Computed values

* bare, unpassivated amorphous InGaZnO4, surface Ga atom (bonded to 4 O, and to O of the adsorbate; 2.2 Å below the adsorbate-free surface's top heavy atom) beside intact adsorbed MoO2Cl2, adsorbate coverage of 0.86 per nm²: r2SCAN+rVV10 (remark: one small patch, and a learned potential made the glass; partly dissociated, with a bond stretched by over 18%; at best metastable, as a reacted form is lower) shortest bond length Ga-O 1.81 Å, longest bond length Ga-O 1.94 Å, bond length Ga-O (to the adsorbate) 2.21 Å